Simulation summary

Q: What does DFT (LDA) give for an Ag$_{\mathrm{Cu}}$ center in monoclinic CuPtTe$_4$ (No. 10) (1 of 8 replaced) (remark: doubtful: it includes the strain energy of another functional's geometry)?
A: The ΔE$_{sub}$ is 0.1 eV.

Task: estimate the DFT-PBEsol result for the monoclinic In$_4$CuAg$_2$ (110) surface (No. 12) (film 4.1 angstroms in thickness).
Answer: vacuum work function 4.1 eV

Q: What does DFT-r2SCAN give for monoclinic Zn$_2$CaRb$_2$Se$_3$S (No. 8)?
A: The conduction-band effective mass is 0.27 m₀.

Task: estimate the PBEsol+DMFT result for the tetragonal AlMnSi (110) surface (No. 107) (film 4.2 angstroms in thickness).
Answer: calculated E$_{gap}$ 0.0 eV

Task: estimate the rSCAN result for Ba4Mg4PbGe3 (I4mm) (remark: doubtful: it includes the strain energy of another functional's geometry).
Answer: alloy formation enthalpy from the P4/nmm parent compounds BaMgPb and BaMgGe 14.79 meV per atom

Task: estimate the HSE06+D3 result for a 2D form of monoclinic MoMgF$_6$ (No. 12) (thickness of 2 layers).
Answer: average nearest-neighbour interatomic distance 1.959 Å, thickness excluding van der Waals radii 6.745 Å and mean layer spacing 4.312 Å

Q: What does DFT-HSE06 give for cubic Pd$_7$SiAl$_8$ (No. 227) (pair in the far arrangement)?
A: The electronic density of states near the Fermi level (within about 0.4 eV) is 0.216 states/eV per atom.

Q: What does MACE-MPA-0 (machine-learned potential) give for a neutral Ag interstitial in Ag7Cu2 (C2/m) (36-atom cell, Cu-rich)?
A: The formation energy E$_f$ is 1.5 eV.

Task: estimate the r2SCAN+D3(BJ) result for a 2D form of trigonal scandium sesquiselenide (No. 164) (1L).
Answer: electron affinity χ 4.9 eV

Q: What does DFT-r2SCAN give for the monoclinic ZnPtSr$_2$ (010) surface (No. 11) (film 8.8 angstroms in thickness)?
A: The vacuum work function is 2.7 eV.

Task: estimate the PBEsol+D3 result for a neutral Bi vacancy in NaLi2LaBi2 (C2/m) (24-atom cell, from the pure elements) (remark: doubtful: it includes the strain energy of another functional's geometry).
Answer: formation energy E$_f$ 3.6 eV

Task: estimate the DFT-r2SCAN result for YZr3Cu2 (P4mm).
Answer: electronic density of states near the Fermi level (within about 0.4 eV) 0.871 states/eV per atom, Hill-averaged shear modulus G$_H$ 40.30 GPa, Young's modulus (Voigt–Reuss–Hill average) 105.7 GPa, stiffness matrix element C11 148.9 GPa, stiffness matrix element C12 52.52 GPa and stiffness matrix element C13 75.52 GPa

Q: What does DFT-r2SCAN give for the cubic Al$_2$RhRu (110) surface (No. 225) (film 8.4 angstroms in thickness)?
A: The electronic density of states near the Fermi level (within about 0.2 eV) is 0.436 states/eV per atom.

Task: estimate the DFT-PBEsol result for a v$_{\mathrm{Ni}}^{×}$ center (next to 4 Co, 2 Fe, 4 Ni and 2 Pd) in tetragonal Ni$_4$PdCo$_2$Fe (No. 115) (supercell size: 32 atoms).
Answer: electronic density of states near the Fermi level (within about 0.4 eV) 1.162 states/eV per atom, spin polarisation in the vicinity of the Fermi level -57.63 %, total magnetization of the cell 35.07 μB and largest atomic spin magnetic moment 2.732 μB

Q: What does SOGGA give for monoclinic CdMgTe$_2$ (No. 8)?
A: The hole effective mass (harmonic mean over directions) is 0.281 m₀.

When undoped LaLuO3 (perovskite, Pnma) is measured, the optical gap is 5.6 eV.
Q: What does DFT-HSE06 give for a v$_{\mathrm{Lu}}^{×}$ center in hexagonal lanthanum lutetium oxide (No. 194) (supercell size: 30 atoms)?
A: The calculated widest gap in the density of states around E$_F$ is 2.738 eV, the total magnetization of the cell is 3 μB and the largest atomic spin magnetic moment is 0.701 μB.

Q: What does DFT (LDA) give for a Sc$_{\mathrm{Ca}}$ center in rhombohedral Cu$_3$CaSe$_3$ (No. 148) (1 of 4 replaced) (remark: doubtful: it includes the strain energy of another functional's geometry)?
A: The ΔE$_{sub}$ is -0.3 eV.

Task: estimate the DFT-HSE06 result for the tetragonal PtFeHf$_2$Sb$_2$ (110) surface (No. 122) (film 4.4 angstroms in thickness) (remark: doubtful: it includes the strain energy of another functional's geometry).
Answer: E$_{surf}$ 1.7 J/m2

Task: estimate the DFT-HSE06 result for the tetragonal dilithium oxide (001) surface (No. 136) (film 18.4 angstroms in thickness).
Answer: electron affinity χ 1.3 eV

Q: What does PBEsol+SOC give for HfTiAu2 (C2/m)?
A: The net magnetic moment μ is 0.4 μ_B/atom.

Task: estimate the DFT-HSE06 result for a neutral Ga vacancy in CaYPd4Ga2 (P-6m2) (32-atom cell).
Answer: electronic density of states near the Fermi level (within about 0.4 eV) 0.371 states/eV per atom

Task: estimate the vdW-DF-cx result for trigonal MoTa$_3$Si$_2$C$_6$ (No. 156).
Answer: electronic density of states near the Fermi level (within about 0.4 eV) 0.390 states/eV per atom

Q: What does DFT-PBEsol give for a Sc$_{\mathrm{Ca}}$ center in hexagonal CdCaPH (No. 186) (1 of 8 replaced) (remark: doubtful)?
A: The ΔE$_{sub}$ is 1.1 eV.

Task: estimate the DFT-r2SCAN result for Mg2Pd8Zn (P4/mmm).
Answer: electronic density of states near the Fermi level (within about 0.4 eV) 0.682 states/eV per atom

Q: What does DFT-PBEsol give for Zr substituting for Hf in HfTiInAl (P4mm) (1 in 8)?
A: The ΔE$_{sub}$ is -0.2 eV.

Task: estimate the DFT-PBEsol result for a v$_{\mathrm{Zn}}^{×}$ center (site 2 of 3) in monoclinic SnZn$_6$Ag$_6$ (No. 12) (supercell size: 26 atoms).
Answer: electronic density of states near the Fermi level (within about 0.4 eV) 0.299 states/eV per atom

Task: estimate the DFT-PBEsol result for a v$_{\mathrm{Nb}}^{×}$ center in tetragonal MnNb$_2$Ta$_2$ (No. 139) (supercell size: 25 atoms).
Answer: electronic density of states near the Fermi level (within about 0.4 eV) 0.889 states/eV per atom

Q: What does r2SCAN+D3(BJ)-ATM give for a H$_{\mathrm{i}}^{×}$ center in trigonal TiZr$_2$Se$_6$ (No. 164) (supercell size: 36 atoms, reference: pure elements)?
A: The formation energy E$_f$ is 2.6 eV.

Task: estimate the BEEF-vdW result for an Al$_{\mathrm{Mn}}^{×}$ center in tetragonal AlPd$_6$Mn (No. 123) (supercell size: 32 atoms).
Answer: electronic density of states near the Fermi level (within about 0.4 eV) 0.778 states/eV per atom, spin polarisation in the vicinity of the Fermi level 3.51 %, total magnetization of the cell 12.43 μB and largest atomic spin magnetic moment 3.884 μB

Task: estimate the r2SCAN+SOC result for Br substituting for Te in Sc5SbTe4 (I4/m) (1 in 12).
Answer: electronic density of states near the Fermi level (within about 0.4 eV) 0.734 states/eV per atom

Q: What does PET-OMat-S (machine-learned potential) give for a Cr$_{\mathrm{Rh}}^{×}$ center (next to 2 Cr and 10 Rh) in tetragonal Rh$_8$Cr (No. 139) (supercell of 27 atoms, under rhodium-rich conditions) (remark: doubtful: the cells may differ in a second way, such as a distortion that only some of them made, so their differences needn't come from the stated change)?
A: The formation energy E$_f$ is 0.3 eV.

Q: What does HSE12s give for the monoclinic BiRuSb (010) surface (No. 14) (film 10.2 angstroms in thickness)?
A: The vacuum work function is 4.6 eV.